Relaxed structures from a DFT study of an ordered monolayer of the amine C12H27N (R-NH2 → RNH2*, R = dodecyl) on bare tetragonal SrTiO3(001), SrO-ended

They can include metastable forms, forms that only their symmetry keeps from distorting, and reference structures, such as a clean host or a free molecule. Many lattices were held, and may come from another functional. Learned potentials proposed many of the starting structures, and made any amorphous part.

A slab (36 C, 81 H, 3 N, 28 O, 12 Sr and 8 Ti atoms), relaxed in rev-vdW-DF2 with the first 20 atoms held:
168
Lattice="5.5023 0 0 0 11.0046 0 0 0 42" pbc="T T F"
O 5.495 0.001 1
O 2.754 2.752 1
O 5.495 5.503 1
O 2.754 8.255 1
Sr 2.751 0.003 1.193
Sr 5.499 2.754 1.193
Sr 2.751 5.505 1.193
Sr 5.499 8.256 1.193
Ti 5.501 0.002 2.918
O 1.31 1.441 2.95
Ti 2.749 2.753 2.918
Ti 5.501 5.505 2.918
O 1.31 6.943 2.95
Ti 2.749 8.256 2.918
O 4.061 1.313 2.957
O 4.188 4.064 2.958
O 1.437 4.192 2.951
O 4.061 6.816 2.957
O 4.188 9.567 2.958
O 1.437 9.694 2.951
Sr 0.006 2.754 4.947
O 2.75 2.767 4.932
O 0.002 5.501 4.938
Sr 2.756 5.508 4.948
O 2.735 8.271 4.947
O 0.002 10.985 4.935
Sr 2.756 10.994 4.94
Sr 5.498 8.25 4.955
O 1.415 1.333 6.866
O 4.153 1.398 6.885
Ti 2.764 2.742 6.925
O 1.366 4.107 6.908
O 4.12 4.131 6.929
O 1.398 6.858 6.925
O 4.137 6.89 6.896
O 4.101 9.655 6.921
Ti 0.011 11.003 6.943
Ti 0.012 5.492 6.957
Ti 2.746 8.247 6.962
O 1.344 9.601 6.96
Sr 2.786 0.027 8.664
Sr 0.055 2.729 8.733
Sr 2.786 5.47 8.685
Sr 5.448 8.207 8.723
O 5.477 0.088 8.895
O 2.691 2.693 8.884
O 5.497 5.529 8.894
O 2.789 8.266 8.922
H 0.535 10.254 10.532
H 3.521 2.814 10.6
H 1.773 9.101 10.614
H 1.186 5.829 10.931
H 2.267 7.079 10.947
N 0.861 9.388 11.014
N 4.357 3.098 11.158
H 4.305 4.121 11.238
N 2.145 6.09 11.214
H 4.607 1.407 12.376
C 4.446 2.496 12.489
C 0.872 9.446 12.47
C 2.381 5.883 12.645
H 4.501 6.346 12.573
H 2.933 10.071 12.644
H 1.048 2.902 12.719
H 2.52 4.802 12.826
H 5.379 9.787 12.813
H 1.768 0.385 12.869
H 0.985 8.416 12.861
H 3.468 7.725 12.971
H 3.514 2.616 13.087
C 1.958 10.324 13.108
H 5.486 4.228 13.195
C 3.604 6.641 13.154
C 0.104 3.128 13.251
H 1.51 6.188 13.262
C 3.816 6.389 14.65
C 2.045 10.12 14.622
C 0.22 2.732 14.721
H 0.432 1.649 14.811
H 4.035 5.316 14.812
H 0.375 7.047 14.799
H 2.216 9.044 14.827
H 4.11 10.736 14.818
H 2.278 3.363 14.946
H 1.065 10.356 15.083
H 2.943 1.013 15.162
H 4.75 2.894 15.227
H 2.861 6.578 15.18
H 4.692 8.306 15.153
H 1.091 4.615 15.317
C 4.91 7.231 15.304
C 3.137 10.937 15.31
C 1.303 3.535 15.443
C 5.058 6.942 16.799
C 3.256 10.635 16.805
C 1.436 3.225 16.931
H 5.261 5.862 16.945
H 3.451 9.553 16.944
H 5.318 0.251 17.017
H 1.621 7.565 16.98
H 1.655 2.148 17.071
H 3.491 3.881 17.114
H 4.091 7.133 17.305
H 0.452 8.839 17.341
H 2.28 10.826 17.296
H 4.143 1.517 17.385
H 0.464 3.401 17.433
C 4.344 0.436 17.513
H 2.3 5.135 17.467
C 0.652 7.758 17.482
C 2.518 4.059 17.615
C 4.468 0.116 19.003
C 0.787 7.456 18.974
C 2.658 3.769 19.108
H 0.988 6.375 19.114
H 4.674 10.04 19.133
H 1.025 0.748 19.217
H 2.852 8.077 19.172
H 2.869 2.692 19.257
H 4.718 4.412 19.293
H 3.493 0.295 19.499
H 5.319 7.645 19.475
H 1.68 9.349 19.53
H 5.346 2.009 19.578
H 1.687 3.955 19.61
H 3.536 5.676 19.643
C 0.049 0.929 19.711
C 1.88 8.268 19.669
C 3.745 4.598 19.791
C 0.172 0.616 21.202
C 2.004 7.961 21.162
C 3.874 4.304 21.285
H 2.21 6.882 21.3
H 0.385 10.542 21.336
H 2.226 1.262 21.418
H 4.081 3.225 21.429
H 4.063 8.595 21.372
H 0.43 4.938 21.493
H 4.697 0.791 21.694
H 1.029 8.144 21.654
H 2.882 9.858 21.726
H 1.038 2.518 21.771
H 2.898 4.489 21.777
H 4.752 6.205 21.832
C 1.249 1.439 21.909
C 3.087 8.779 21.865
C 4.956 5.126 21.981
C 1.373 1.133 23.402
C 3.21 8.471 23.358
H 1.585 0.056 23.537
C 5.075 4.832 23.478
H 3.42 7.394 23.492
H 3.441 1.792 23.629
H 5.286 3.756 23.62
H 5.278 9.129 23.586
H 1.639 5.495 23.705
H 2.235 8.65 23.849
H 0.398 1.311 23.894
H 2.24 3.041 24.012
H 4.098 5.014 23.964
C 4.292 9.3 24.049
H 4.078 10.378 23.971
C 2.455 1.963 24.092
H 0.434 6.744 24.079
C 0.651 5.667 24.166
H 4.376 9.049 25.118
H 2.539 1.715 25.162
H 0.734 5.425 25.237

A slab (36 C, 81 H, 3 N, 28 O, 12 Sr and 8 Ti atoms), relaxed in rev-vdW-DF2 with the first 20 atoms held:
168
Lattice="5.5023 0 0 0 11.0046 0 0 0 42" pbc="T T F"
O 5.495 0.001 1
O 2.754 2.752 1
O 5.495 5.503 1
O 2.754 8.255 1
Sr 2.751 0.003 1.193
Sr 5.499 2.754 1.193
Sr 2.751 5.505 1.193
Sr 5.499 8.256 1.193
Ti 5.501 0.002 2.918
O 1.31 1.441 2.95
Ti 2.749 2.753 2.918
Ti 5.501 5.505 2.918
O 1.31 6.943 2.95
Ti 2.749 8.256 2.918
O 4.061 1.313 2.957
O 4.188 4.064 2.958
O 1.437 4.192 2.951
O 4.061 6.816 2.957
O 4.188 9.567 2.958
O 1.437 9.694 2.951
O 2.738 2.739 4.94
Sr 5.499 2.751 4.948
O 0.011 5.483 4.919
Sr 2.746 5.497 4.942
Sr 0 8.271 4.939
O 2.732 8.287 4.937
Sr 2.752 0.019 4.955
O 0.017 10.991 4.957
O 4.184 6.941 6.844
O 1.436 1.312 6.945
O 4.193 1.442 6.909
O 1.313 4.068 6.91
O 4.061 4.191 6.902
Ti 5.495 5.52 6.922
O 1.422 6.836 6.872
Ti 2.742 8.268 6.923
O 4.066 9.69 6.927
Ti 0.001 0.02 6.976
Ti 2.742 2.766 6.959
O 1.318 9.573 6.984
Sr 2.8 0.057 8.736
Sr 5.462 2.853 8.709
Sr 2.736 5.535 8.706
Sr 5.454 8.212 8.672
O 2.776 2.732 8.904
O 0.003 5.538 8.855
O 2.817 8.139 8.884
O 5.441 10.997 8.942
H 2.213 8.941 10.251
H 0.28 1.06 10.616
H 0.931 10.004 10.683
H 1.579 2.033 10.908
N 1.859 9.653 10.953
N 0.589 1.889 11.17
H 3.339 4.106 11.258
N 3.122 5.107 11.347
H 5.138 5.625 11.408
H 2.267 5.168 11.912
H 4.028 6.914 11.905
C 4.227 5.829 12.002
C 1.96 9.19 12.336
H 2.05 8.083 12.385
H 4.083 9.534 12.545
C 0.474 1.63 12.612
H 0.634 0.561 12.854
H 4.945 1.869 12.942
H 1.033 9.437 12.889
H 2.487 2.278 13.001
H 3.07 10.917 12.975
C 3.147 9.817 13.069
H 1.266 3.534 13.272
C 1.473 2.456 13.415
C 4.414 5.474 13.476
H 4.59 4.384 13.566
H 1.009 5.984 13.717
H 3.461 5.672 14.008
H 5.404 7.325 14.026
C 0.034 6.236 14.179
C 3.221 9.423 14.542
H 3.339 8.325 14.634
H 5.317 9.874 14.846
C 1.481 2.117 14.905
H 1.625 1.026 15.029
H 2.252 9.66 15.027
H 4.229 0.218 15.191
H 3.552 2.646 15.22
H 0.489 2.343 15.346
C 4.341 10.126 15.306
H 2.419 3.95 15.587
C 2.568 2.857 15.685
C 0.086 5.934 15.677
H 0.18 4.84 15.827
H 2.188 6.359 15.985
H 4.618 6.214 16.133
H 1.124 7.737 16.282
C 1.212 6.643 16.427
C 4.375 9.773 16.792
H 4.495 8.678 16.909
H 0.96 10.25 17.112
C 2.623 2.481 17.165
H 3.394 10.017 17.247
H 2.771 1.387 17.261
H 5.357 0.583 17.451
H 4.704 2.998 17.46
H 1.643 2.694 17.636
C 5.48 10.492 17.565
H 3.577 4.305 17.842
C 3.724 3.211 17.935
C 1.22 6.322 17.921
H 1.291 5.225 18.06
H 3.323 6.713 18.253
H 0.246 6.617 18.362
H 2.276 8.103 18.56
C 2.348 7.005 18.692
C 0.002 10.133 19.049
H 0.116 9.036 19.16
C 3.787 2.83 19.413
H 2.09 10.591 19.393
H 3.938 1.736 19.506
H 4.521 10.378 19.5
H 0.993 0.931 19.73
H 0.365 3.348 19.718
C 1.105 10.838 19.837
H 2.807 3.039 19.886
H 4.737 4.655 20.091
C 4.885 3.561 20.186
C 2.346 6.671 20.183
H 2.417 5.574 20.315
H 4.448 7.057 20.524
H 1.371 6.963 20.622
H 3.402 8.449 20.822
C 3.472 7.353 20.96
C 1.109 10.466 21.319
H 1.202 9.367 21.419
C 4.938 3.183 21.666
H 3.201 10.879 21.687
H 5.087 2.089 21.761
H 0.126 10.725 21.761
H 2.129 1.238 22.026
H 1.513 3.697 21.984
C 2.217 0.138 22.125
H 3.954 3.393 22.131
H 0.385 5.008 22.344
C 0.528 3.914 22.445
C 3.467 7.028 22.453
H 3.538 5.932 22.593
H 0.063 7.393 22.811
H 2.491 7.323 22.888
H 4.538 8.806 23.049
C 4.592 7.716 23.225
C 2.207 10.762 23.606
H 2.275 9.662 23.699
C 0.574 3.543 23.928
H 1.232 0.038 24.047
H 4.322 0.118 23.998
H 0.71 2.45 24.025
H 3.277 1.514 24.337
H 2.67 4.04 24.267
C 3.338 0.415 24.397
H 5.096 3.767 24.389
H 1.546 5.365 24.636
C 1.679 4.272 24.691
C 4.551 7.436 24.726
H 4.624 6.354 24.932
H 3.606 7.793 25.169
H 5.379 7.935 25.255
H 3.31 0.134 25.461
H 1.696 3.987 25.755

A slab (36 C, 81 H, 3 N, 28 O, 12 Sr and 8 Ti atoms), relaxed in rev-vdW-DF2 with the first 20 atoms held:
168
Lattice="-5.5023 5.5023 0 -5.5023 -5.5023 0 0 0 42" pbc="T T F"
O -8.251 -2.75 1
O -5.509 0.001 1
O -0.007 0.001 1
O -8.251 2.752 1
Sr -5.506 -2.748 1.193
Sr -8.254 0.002 1.193
Sr -2.751 0.003 1.193
Sr -5.506 2.754 1.193
O -4.192 -4.062 2.95
Ti -2.753 -2.749 2.918
Ti -5.504 0.002 2.918
Ti -0.002 0.002 2.918
O -4.192 1.441 2.95
Ti -2.753 2.753 2.918
O -6.817 -1.438 2.958
O -9.568 -1.311 2.951
O -4.065 -1.311 2.951
O -6.943 1.313 2.957
O -1.441 1.313 2.957
O -6.817 4.064 2.958
Sr -5.505 -2.763 4.943
O -10.987 0.007 4.949
Sr -8.268 0.004 4.941
O -5.497 0.025 4.925
Sr -2.747 -0.005 4.942
O -8.255 2.74 4.939
O -2.767 2.741 4.939
Sr -5.507 2.757 4.952
O -6.832 -4.088 6.921
O -4.181 -1.429 6.871
O -6.922 -1.339 6.852
O -1.414 -1.331 6.905
Ti -5.513 -0.005 6.919
O -4.093 1.341 6.923
O -6.839 1.421 6.923
Ti -8.256 2.745 6.948
Ti -2.759 2.745 6.937
O -4.179 4.073 6.94
O -9.583 1.329 6.95
Ti -5.506 5.49 6.978
Sr -5.521 -2.726 8.668
Sr -8.201 -0.053 8.692
Sr -2.821 -0.019 8.664
Sr -5.516 2.719 8.762
O -8.193 -2.707 8.897
O -2.745 -2.675 8.897
O -10.993 -0.005 8.946
O -5.519 -0.047 8.853
H -8.636 1.938 10.535
H -1.08 0.085 10.688
H -9.863 0.804 10.712
H -3.449 2.954 10.769
N -8.915 1.062 11.028
N -2.009 0.24 11.128
H -4.481 4.119 11.297
N -4.254 3.123 11.409
H -2.035 1.191 11.503
H -2.043 -1.741 11.736
H -4.379 -1.58 11.877
C -2.366 -0.762 12.131
H -4.344 0.157 12.143
C -3.873 -0.789 12.463
C -8.769 1.048 12.485
H -10.685 0.123 12.775
H -8.15 0.181 12.797
H -8.216 1.945 12.815
C -3.951 2.85 12.83
H -3.369 1.915 12.894
H -5.2 -3.625 12.954
H -1.816 -0.606 13.079
C -4.612 -4.531 13.198
H -5.812 1.851 13.213
H -8.818 -1.864 13.289
H -5.857 3.591 13.469
C -5.238 2.695 13.64
H -6.062 -1.893 13.974
C -4.073 -1.012 13.963
H -6.046 -0.141 14.182
H -3.555 -1.943 14.262
C -5.513 -1.067 14.466
H -3.543 -0.202 14.504
C -10.035 0.796 14.712
H -0.949 -0.17 14.891
H -9.447 -0.112 14.947
H -6.514 -3.92 15.071
H -3.98 -3.862 15.165
C -5.074 2.509 15.152
C -5.92 -4.815 15.342
H -6.993 1.549 15.416
H -4.471 1.606 15.368
H -7.035 3.3 15.601
H -4.508 3.36 15.577
C -6.437 2.402 15.85
C -5.558 -1.246 15.986
H -7.508 -2.181 16.116
H -4.99 -2.157 16.259
H -7.534 -0.428 16.318
H -5.015 -0.407 16.462
C -6.962 -1.337 16.581
C -5.923 -4.984 16.857
H -2.353 -0.448 16.944
H -2.415 1.304 17.143
H -5.342 5.118 17.127
H -5.398 -4.133 17.332
C -1.835 0.404 17.425
C -6.394 2.247 17.373
H -8.326 1.284 17.538
H -5.803 1.35 17.64
H -2.879 -2.466 17.718
H -5.858 3.106 17.82
C -7.793 2.14 17.993
C -6.952 -1.51 18.1
H -3.385 3.037 18.248
H -6.368 -2.412 18.363
H -8.932 -0.713 18.447
H -6.413 -0.66 18.562
C -8.348 -1.615 18.71
C -1.872 0.231 18.941
H -3.811 -0.726 19.03
H -1.297 -0.672 19.22
H -3.864 1.027 19.22
H -1.347 1.08 19.421
C -3.288 0.126 19.505
C -7.801 1.982 19.516
H -9.732 1.01 19.646
H -4.295 -2.739 19.834
H -7.213 1.086 19.795
H -7.277 2.84 19.98
C -3.706 -3.635 20.11
C -8.341 -1.785 20.229
H -4.771 2.754 20.366
H -7.755 -2.684 20.496
H -4.826 4.506 20.56
H -7.809 -0.932 20.691
C -4.24 3.607 20.83
C -3.32 -0.037 21.024
H -5.254 -1 21.14
H -2.743 -0.938 21.305
H -5.314 0.755 21.309
H -2.791 0.815 21.493
C -4.732 -0.139 21.602
C -9.222 1.701 21.632
H -5.648 -4.78 21.764
H -8.631 0.807 21.905
H -5.717 -3.029 21.96
H -3.2 -2.944 22.1
C -5.124 -3.924 22.23
C -4.244 3.439 22.349
H -6.185 2.46 22.504
H -3.654 2.544 22.617
H -6.248 4.222 22.698
H -9.219 -1.208 22.811
C -5.652 3.325 22.93
C -4.76 -0.288 23.124
H -6.707 -1.264 23.216
H -4.159 -1.172 23.409
H -6.766 0.488 23.495
H -4.256 0.58 23.587
C -6.175 -0.422 23.686
C -5.129 -4.093 23.751
H -1.569 0.422 23.926
H -10.041 0.514 24.02
H -5.638 3.205 24.026
H -7.136 -3.316 24.121
H -4.605 -3.237 24.214
C -6.535 -4.212 24.342
H -6.168 -0.594 24.774
H -6.505 -4.333 25.436

A slab (36 C, 81 H, 3 N, 28 O, 12 Sr and 8 Ti atoms), relaxed in rev-vdW-DF2 with the first 20 atoms held:
168
Lattice="5.5023 0 0 0 11.0046 0 0 0 42" pbc="T T F"
O 5.495 0.001 1
O 2.754 2.752 1
O 5.495 5.503 1
O 2.754 8.255 1
Sr 2.751 0.003 1.193
Sr 5.499 2.754 1.193
Sr 2.751 5.505 1.193
Sr 5.499 8.256 1.193
Ti 5.501 0.002 2.918
O 1.31 1.441 2.95
Ti 2.749 2.753 2.918
Ti 5.501 5.505 2.918
O 1.31 6.943 2.95
Ti 2.749 8.256 2.918
O 4.061 1.313 2.957
O 4.188 4.064 2.958
O 1.437 4.192 2.951
O 4.061 6.816 2.957
O 4.188 9.567 2.958
O 1.437 9.694 2.951
Sr 5.501 2.74 4.948
O 2.745 2.757 4.93
O 0.003 5.507 4.936
Sr 2.748 5.501 4.937
O 2.746 8.261 4.947
Sr 5.501 8.274 4.942
O 0.002 10.985 4.939
Sr 2.751 0.012 4.953
O 1.437 1.314 6.911
O 4.19 1.444 6.898
O 1.308 4.073 6.91
O 4.057 4.209 6.9
Ti 5.498 5.508 6.918
O 1.442 6.813 6.901
O 4.197 6.952 6.904
Ti 2.746 8.269 6.939
O 1.307 9.555 6.939
O 4.049 9.693 6.941
Ti 5.498 0.016 6.975
Ti 2.749 2.759 6.951
Sr 2.752 0.072 8.747
Sr 5.497 2.772 8.737
Sr 2.735 5.512 8.673
Sr 5.493 8.247 8.682
O 2.77 2.763 8.867
O 0.007 5.529 8.899
O 2.752 8.166 8.929
O 5.49 10.992 8.891
H 2.692 9.07 10.504
H 5.165 5.755 10.634
N 2.713 9.863 11.203
N 0.145 2.77 11.429
H 2.181 2.243 11.543
H 4.783 9.97 11.461
H 1.843 3.967 11.584
H 5.042 3.542 11.748
N 5.019 5.899 11.669
H 5.261 1.887 11.781
H 4.154 6.437 11.802
H 0.743 7.685 11.825
H 1.853 9.81 11.76
H 1.577 6.127 11.921
C 1.495 2.994 11.974
C 3.887 9.75 12.077
C 0.648 6.647 12.226
H 4.014 8.725 12.492
H 3.741 0.758 12.854
C 3.824 10.73 13.245
C 1.561 3.003 13.502
H 0.451 10.82 13.633
H 3.721 3.065 13.733
H 2.956 4.649 13.656
C 0.599 6.722 13.749
H 2.891 10.549 13.816
H 1.45 1.969 13.882
H 0.686 3.567 13.879
H 2.73 6.974 14.039
H 1.827 8.494 13.965
C 2.831 3.631 14.071
H 5.16 7.222 14.054
H 0.543 5.696 14.153
C 5.019 10.608 14.191
C 1.788 7.461 14.361
H 5.1 9.561 14.54
H 4.885 1.58 15.067
C 4.938 0.529 15.406
C 2.813 3.697 15.597
H 1.561 0.523 15.818
H 4.031 5.474 15.795
H 3.993 0.335 15.95
H 4.942 3.963 15.883
H 1.873 4.187 15.924
C 1.742 7.508 15.889
H 2.777 2.671 16.01
H 2.942 9.293 16.125
C 3.997 4.445 16.203
H 3.867 7.787 16.203
H 0.793 7.983 16.208
H 1.71 6.476 16.287
C 0.612 0.365 16.369
C 2.915 8.258 16.519
H 0.643 10.325 16.736
H 0.536 2.364 17.189
C 0.558 1.321 17.56
C 3.946 4.5 17.728
H 2.68 1.294 17.982
H 0.563 4.793 18.039
H 2.992 4.969 18.043
H 5.136 6.293 17.963
C 2.853 8.3 18.046
H 5.108 1.171 18.107
H 3.924 3.468 18.129
H 4.044 10.088 18.292
C 5.111 5.259 18.357
H 2.821 7.266 18.441
H 4.974 8.586 18.37
H 1.9 8.772 18.358
C 1.726 1.155 18.53
C 4.019 9.053 18.684
H 1.742 0.116 18.911
H 1.671 3.165 19.331
C 1.677 2.126 19.71
C 5.049 5.294 19.883
H 0.74 7.081 20.135
H 3.794 2.099 20.154
H 1.663 5.577 20.221
H 4.092 5.758 20.197
C 3.959 9.094 20.212
H 0.719 1.992 20.251
H 5.025 4.257 20.271
H 5.152 10.881 20.431
C 0.707 6.047 20.528
H 0.578 9.379 20.519
H 3.007 9.567 20.526
H 3.928 8.061 20.609
C 2.836 1.949 20.69
C 5.129 9.85 20.837
H 2.85 0.902 21.05
H 2.803 3.941 21.538
C 2.775 2.893 21.89
C 0.628 6.084 22.053
H 1.821 7.869 22.299
H 1.801 2.77 22.406
H 4.875 2.799 22.384
H 0.601 5.049 22.446
H 2.738 6.366 22.417
H 5.171 6.548 22.357
C 5.089 9.917 22.364
H 0.796 0.692 22.487
C 1.782 6.842 22.707
H 1.709 10.194 22.657
H 4.141 10.391 22.686
H 5.072 8.892 22.783
C 3.903 2.661 22.895
C 0.766 10.694 22.951
H 3.879 1.605 23.221
H 3.88 4.637 23.821
C 3.826 3.576 24.115
C 1.673 6.893 24.23
H 0.734 7.38 24.541
C 0.717 10.837 24.471
H 2.877 3.428 24.658
H 1.677 5.878 24.661
H 2.507 7.453 24.682
H 5.305 0.361 24.79
H 4.65 3.382 24.821
H 1.581 0.4 24.851
H 0.72 9.852 24.965

A slab (28 O, 12 Sr and 8 Ti atoms), relaxed in rev-vdW-DF2 with the first 20 atoms held:
48
Lattice="5.5023 0 0 0 11.0046 0 0 0 42" pbc="T T F"
O 5.495 0.001 1
O 2.754 2.752 1
O 5.495 5.503 1
O 2.754 8.255 1
Sr 2.751 0.003 1.193
Sr 5.499 2.754 1.193
Sr 2.751 5.505 1.193
Sr 5.499 8.256 1.193
Ti 5.501 0.002 2.918
O 1.31 1.441 2.95
Ti 2.749 2.753 2.918
Ti 5.501 5.505 2.918
O 1.31 6.943 2.95
Ti 2.749 8.256 2.918
O 4.061 1.313 2.957
O 4.188 4.064 2.958
O 1.437 4.192 2.951
O 4.061 6.816 2.957
O 4.188 9.567 2.958
O 1.437 9.694 2.951
O 0.004 0.004 4.939
Sr 2.748 0.002 4.94
O 2.744 2.752 4.939
Sr 5.5 2.751 4.938
O 0.005 5.506 4.939
Sr 2.747 5.502 4.938
O 2.744 8.252 4.939
Sr 5.501 8.255 4.937
O 1.473 1.279 6.922
O 4.224 1.477 6.914
O 1.275 4.03 6.922
O 4.026 4.228 6.912
O 1.475 6.779 6.925
O 4.226 6.981 6.917
O 1.275 9.532 6.917
O 4.027 9.73 6.912
Ti 5.499 -0.001 6.952
Ti 2.748 2.75 6.954
Ti 5.499 5.502 6.953
Ti 2.749 8.252 6.952
Sr 5.496 2.751 8.707
Sr 2.747 5.498 8.71
Sr 5.498 8.253 8.707
Sr 2.747 10.998 8.711
O 5.497 0 8.892
O 2.756 2.757 8.893
O 5.494 5.503 8.894
O 2.754 8.263 8.893

A slab (12 C, 27 H, 1 N, 14 O, 6 Sr and 4 Ti atoms), relaxed in rev-vdW-DF2 with the first 10 atoms held:
64
Lattice="5.5023 0 0 0 5.5023 0 0 0 42" pbc="T T F"
O 5.495 0.001 1
O 2.754 2.752 1
Sr 2.751 0.003 1.193
Sr 5.499 2.754 1.193
Ti 5.501 0.002 2.918
O 1.31 1.441 2.95
Ti 2.749 2.753 2.918
O 4.061 1.313 2.957
O 4.188 4.064 2.958
O 1.437 4.192 2.951
O 5.483 0.033 4.938
O 2.774 2.728 4.94
Sr 5.5 2.748 4.944
Sr 2.747 5.499 4.951
O 1.308 4.06 6.842
O 1.443 1.313 6.922
Ti 2.755 2.744 6.937
O 4.063 4.193 6.911
O 4.193 1.445 6.987
Ti 5.501 5.498 6.952
Sr 0.054 2.789 8.697
Sr 2.702 5.436 8.743
O 2.676 2.851 8.889
O 0.078 5.429 8.89
H 3.432 1.938 10.247
H 4.669 0.771 10.505
N 3.822 1.218 10.908
H 4.928 3.678 11.465
H 0.628 2.452 11.968
C 4.06 1.833 12.212
C 5.154 2.911 12.236
H 3.11 2.29 12.548
H 0.837 5.345 12.875
H 4.302 1.05 12.954
C 5.253 3.607 13.594
H 1.861 4.107 13.608
C 0.886 4.623 13.715
H 4.29 4.117 13.795
H 1.953 1.606 14.379
H 5.361 2.845 14.39
C 0.844 5.377 15.046
H 5.371 0.394 15.134
H 2.947 0.377 15.167
C 1.968 0.893 15.225
H 3.026 3.377 15.874
H 0.871 4.648 15.879
C 1.878 1.667 16.54
H 0.904 2.195 16.584
H 3.981 2.147 16.707
C 3.008 2.678 16.732
H 1.872 0.955 17.387
H 4.084 5.161 17.368
C 2.899 3.475 18.032
H 1.934 4.02 18.045
H 5.007 3.923 18.226
C 4.043 4.469 18.231
H 5.155 1.463 18.87
H 2.864 2.777 18.891
H 2.974 0.33 19.524
C 3.932 5.279 19.524
C 5.09 0.756 19.714
H 0.55 0.22 19.771
H 3.884 4.585 20.384
H 4.98 1.346 20.638

A slab (12 C, 27 H, 1 N, 14 O, 6 Sr and 4 Ti atoms), relaxed in rev-vdW-DF2 with the first 10 atoms held:
64
Lattice="5.5023 0 0 0 5.5023 0 0 0 42" pbc="T T F"
O 5.495 0.001 1
O 2.754 2.752 1
Sr 2.751 0.003 1.193
Sr 5.499 2.754 1.193
Ti 5.501 0.002 2.918
O 1.31 1.441 2.95
Ti 2.749 2.753 2.918
O 4.061 1.313 2.957
O 4.188 4.064 2.958
O 1.437 4.192 2.951
Sr 2.754 0.001 4.95
O 5.491 0.016 4.938
O 2.759 2.74 4.94
Sr 0 2.751 4.94
O 1.439 1.313 6.919
O 4.19 1.439 6.949
Ti 2.76 2.752 6.946
O 1.308 4.059 6.879
O 4.068 4.184 6.917
Ti 0.011 0 6.958
Sr 0.037 2.767 8.672
Sr 2.755 5.479 8.734
O 2.698 2.795 8.896
O 0.028 5.473 8.899
H 3.62 2.293 10.754
H 4.83 1.113 11.365
N 2.832 0.521 11.459
H 1.89 0.915 11.566
C 3.848 1.582 11.578
H 4.942 4.057 12.131
H 2.941 5.317 12.193
C 3.878 2.328 12.91
H 0.478 2.847 12.894
C 5.003 3.362 12.993
H 2.902 2.835 13.055
H 0.587 0.373 13.618
H 3.975 1.611 13.748
C 4.974 4.148 14.304
H 1.578 4.636 14.403
H 4.003 4.677 14.39
C 0.604 5.161 14.465
H 1.661 2.148 15.125
H 4.999 3.439 15.154
C 0.525 0.429 15.784
H 5.053 0.954 15.84
H 2.626 0.913 15.938
C 1.653 1.44 15.976
H 2.744 3.898 16.592
H 0.528 5.213 16.626
C 1.558 2.228 17.283
H 0.596 2.777 17.312
H 3.67 2.658 17.444
C 2.712 3.215 17.464
H 3.82 0.189 17.998
H 1.532 1.525 18.138
C 2.642 4.044 18.746
H 4.757 4.46 18.847
H 1.686 4.604 18.772
C 3.807 5.025 18.881
H 2.624 3.37 19.624
C 3.757 0.36 20.157
H 2.82 0.938 20.215
H 4.594 1.075 20.205
H 3.807 5.224 21.054

A slab (12 C, 27 H, 1 N, 14 O, 6 Sr and 4 Ti atoms), relaxed in rev-vdW-DF2 with the first 10 atoms held:
64
Lattice="5.5023 0 0 0 5.5023 0 0 0 42" pbc="T T F"
O 5.495 0.001 1
O 2.754 2.752 1
Sr 2.751 0.003 1.193
Sr 5.499 2.754 1.193
Ti 5.501 0.002 2.918
O 1.31 1.441 2.95
Ti 2.749 2.753 2.918
O 4.061 1.313 2.957
O 4.188 4.064 2.958
O 1.437 4.192 2.951
O 2.765 2.782 4.939
Sr 2.753 5.497 4.943
O 5.48 5.483 4.939
Sr 0.002 2.747 4.95
O 1.45 1.3 6.849
O 4.196 1.451 6.912
O 1.296 4.055 6.925
Ti 5.498 5.493 6.939
Ti 2.752 2.745 6.951
O 4.049 4.206 6.978
Sr 2.7 0.035 8.698
Sr 0.047 2.686 8.747
O 0.068 0.098 8.889
O 2.679 2.686 8.892
H 4.824 4.694 10.25
H 3.59 3.529 10.518
N 4.439 3.977 10.916
H 3.324 0.933 11.458
H 2.131 5.209 11.982
C 3.106 0.172 12.238
C 4.204 4.6 12.217
H 5.154 5.063 12.545
H 1.922 2.613 12.867
H 3.969 3.821 12.965
C 3.014 0.879 13.59
H 0.904 1.378 13.612
C 1.878 1.895 13.71
H 3.978 1.392 13.781
H 2.912 0.124 14.394
H 0.801 4.375 14.373
C 1.926 2.654 15.038
H 2.9 3.179 15.116
H 5.324 3.143 15.175
C 0.798 3.666 15.222
H 5.224 0.639 15.868
H 1.911 1.929 15.875
C 0.893 4.447 16.532
H 1.861 4.985 16.565
H 4.29 4.906 16.717
C 5.257 5.447 16.73
H 4.162 2.42 17.363
H 0.913 3.739 17.382
C 5.37 0.75 18.024
H 0.826 1.305 18.025
H 3.26 1.177 18.238
C 4.218 1.733 18.23
H 5.42 0.057 18.887
H 3.085 4.218 18.868
C 4.336 2.551 19.517
H 5.288 3.114 19.502
C 3.17 3.52 19.717
H 2.215 2.975 19.794
H 4.402 1.863 20.38
H 3.289 4.119 20.634
